We ran r²SCAN+rVV10 on Na₂ScInBr₆ (space group R3) and found that its mean Na Bader volume is 9.6 Å³, its mean Sc Bader volume is 10.5 Å³, its mean In Bader volume is 31.1 Å³ and its mean Br Bader volume is 40.5 Å³.
We ran r²SCAN on FeRh2Ir5 (space group I4/mmm) and found that its mean Fe Bader volume is 9.0 Å³, its mean Rh Bader volume is 13.0 Å³ and its mean Ir Bader volume is 15.2 Å³.
We ran r²SCAN on Sc₂HfZrO (space group P4/mmm) and found that its mean Sc Bader volume is 12.9 Å³, its mean Hf Bader volume is 32.6 Å³, its mean Zr Bader volume is 21.6 Å³ and its mean O Bader volume is 11.6 Å³.
When ThCd₂Sn (space group P4/mmm) is calculated with r²SCAN, the mean Th Bader volume is 25.3 Å³, the mean Cd Bader volume is 24.4 Å³ and the mean Sn Bader volume is 29.5 Å³.